When KTP-type NaTiO(PO4) is calculated with r²SCAN, the mean Bader basin volume V_Bader of Na is 9.8 Å³, the mean Bader basin volume V_Bader of Ti is 6.9 Å³, the mean Bader basin volume V_Bader of P is 2.7 Å³ and the mean Bader basin volume V_Bader of O is 15.9 Å³.

We ran r²SCAN on TaV2 (space group P63/mmc) and found that its mean Bader basin volume V_Bader of Ta is 18.0 Å³ and its mean Bader basin volume V_Bader of V is 13.4 Å³.

When Sr2MgF6 (space group I4/mmm) is calculated with r²SCAN, the mean Bader basin volume V_Bader of Sr is 16.8 Å³, the mean Bader basin volume V_Bader of Mg is 4.2 Å³ and the mean Bader basin volume V_Bader of F is 13.6 Å³.

When Cd2SbP2I (space group C2/c, #15) is calculated with r2SCAN+rVV10, the mean Bader basin volume V_Bader of Cd is 21.6 Å³, the mean Bader basin volume V_Bader of Sb is 29.6 Å³, the mean Bader basin volume V_Bader of P is 23.4 Å³ and the mean Bader basin volume V_Bader of I is 42.8 Å³.

When La2MnPd3Ge4 (space group P-4m2, #115) is calculated with r²SCAN, the mean Bader basin volume V_Bader of La is 21.8 Å³, the mean Bader basin volume V_Bader of Mn is 14.4 Å³, the mean Bader basin volume V_Bader of Pd is 20.6 Å³ and the mean Bader basin volume V_Bader of Ge is 19.1 Å³.

When La6ReCl10 (space group P1) is calculated with r2SCAN+rVV10, the mean Bader basin volume V_Bader of La is 23.3 Å³, the mean Bader basin volume V_Bader of Re is 35.7 Å³ and the mean Bader basin volume V_Bader of Cl is 31.8 Å³.

We ran r²SCAN on Heusler Fe2VGa and found that its mean Bader basin volume V_Bader of Fe is 12.7 Å³, its mean Bader basin volume V_Bader of V is 10.2 Å³ and its mean Bader basin volume V_Bader of Ga is 13.1 Å³.

When YMg7 (space group Fm-3m, #225) is calculated with r²SCAN, the mean Bader basin volume V_Bader of Y is 29.4 Å³ and the mean Bader basin volume V_Bader of Mg is 23.8 Å³.

We ran r²SCAN on CsUP3O11 (space group P2_1/c, #14) and found that its mean Bader basin volume V_Bader of Cs is 37.1 Å³, its mean Bader basin volume V_Bader of U is 14.4 Å³, its mean Bader basin volume V_Bader of P is 2.9 Å³ and its mean Bader basin volume V_Bader of O is 16.8 Å³.

When C6H3OP (space group Pnma, #62) is calculated with r2SCAN+rVV10, the mean Bader basin volume V_Bader of C is 17.7 Å³, the mean Bader basin volume V_Bader of H is 4.7 Å³, the mean Bader basin volume V_Bader of P is 4.0 Å³ and the mean Bader basin volume V_Bader of O is 19.2 Å³.

We ran r²SCAN on Ni6Pt5Ge (space group Immm, #71) and found that its mean Bader basin volume V_Bader of Ni is 10.1 Å³, its mean Bader basin volume V_Bader of Pt is 16.5 Å³ and its mean Bader basin volume V_Bader of Ge is 12.4 Å³.

When YAgIn3 (space group I4mm) is calculated with r²SCAN, the mean Bader basin volume V_Bader of Y is 19.6 Å³, the mean Bader basin volume V_Bader of Ag is 24.7 Å³ and the mean Bader basin volume V_Bader of In is 25.7 Å³.

We ran r2SCAN+U+rVV10 on CsYCo2Br8 (space group C2/m, #12) and found that its mean Bader basin volume V_Bader of Cs is 40.4 Å³, its mean Bader basin volume V_Bader of Y is 14.8 Å³, its mean Bader basin volume V_Bader of Co is 14.1 Å³ and its mean Bader basin volume V_Bader of Br is 38.9 Å³.

When Y2NiZnC (space group P4/mmm, #123) is calculated with r²SCAN, the mean Bader basin volume V_Bader of Y is 16.1 Å³, the mean Bader basin volume V_Bader of Ni is 17.4 Å³, the mean Bader basin volume V_Bader of Zn is 27.3 Å³ and the mean Bader basin volume V_Bader of C is 13.7 Å³.

When CaRu2GeP (space group I4mm, #107) is calculated with r²SCAN, the mean Bader basin volume V_Bader of Ca is 13.0 Å³, the mean Bader basin volume V_Bader of Ru is 18.4 Å³, the mean Bader basin volume V_Bader of Ge is 17.6 Å³ and the mean Bader basin volume V_Bader of P is 17.3 Å³.

When Ba6Sn7S20 (space group C2/c) is calculated with r2SCAN+rVV10, the mean Bader basin volume V_Bader of Ba is 26.9 Å³, the mean Bader basin volume V_Bader of Sn is 17.3 Å³ and the mean Bader basin volume V_Bader of S is 31.0 Å³.

We ran r2SCAN+U on Sr2MnPdO6 (space group R-3) and found that its mean Bader basin volume V_Bader of Sr is 14.9 Å³, its mean Bader basin volume V_Bader of Mn is 6.7 Å³, its mean Bader basin volume V_Bader of Pd is 10.7 Å³ and its mean Bader basin volume V_Bader of O is 11.6 Å³.

When Zr3NiPt2ZnGa2 (space group Amm2) is calculated with r²SCAN, the mean Bader basin volume V_Bader of Zr is 13.5 Å³, the mean Bader basin volume V_Bader of Ni is 15.5 Å³, the mean Bader basin volume V_Bader of Pt is 24.2 Å³, the mean Bader basin volume V_Bader of Zn is 15.0 Å³ and the mean Bader basin volume V_Bader of Ga is 16.0 Å³.

When HfTiCu3 (space group P4/nmm) is calculated with r²SCAN, the mean Bader basin volume V_Bader of Hf is 14.2 Å³, the mean Bader basin volume V_Bader of Ti is 13.0 Å³ and the mean Bader basin volume V_Bader of Cu is 15.2 Å³.

When Ru2Si (space group Pnma, #62) is calculated with r²SCAN, the mean Bader basin volume V_Bader of Ru is 14.6 Å³ and the mean Bader basin volume V_Bader of Si is 9.7 Å³.

We ran r2SCAN+rVV10 on Ba2GaTiSe5 (space group Cmc2_1, #36) and found that its mean Bader basin volume V_Bader of Ba is 26.3 Å³, its mean Bader basin volume V_Bader of Ga is 14.5 Å³, its mean Bader basin volume V_Bader of Ti is 11.5 Å³ and its mean Bader basin volume V_Bader of Se is 33.5 Å³.

We ran r²SCAN on MgRhB (space group P6222) and found that its mean Bader basin volume V_Bader of Mg is 5.6 Å³, its mean Bader basin volume V_Bader of Rh is 21.9 Å³ and its mean Bader basin volume V_Bader of B is 9.7 Å³.

When SmAu2Al2 (space group P4/nmm, #129) is calculated with r²SCAN, the mean Bader basin volume V_Bader of Sm is 19.4 Å³, the mean Bader basin volume V_Bader of Au is 31.4 Å³ and the mean Bader basin volume V_Bader of Al is 8.4 Å³.

We ran r2SCAN+rVV10 on Ba7AuSb2O2 (space group I4/mmm, #139) and found that its mean Bader basin volume V_Bader of Ba is 29.0 Å³, its mean Bader basin volume V_Bader of Au is 49.8 Å³, its mean Bader basin volume V_Bader of Sb is 59.0 Å³ and its mean Bader basin volume V_Bader of O is 16.0 Å³.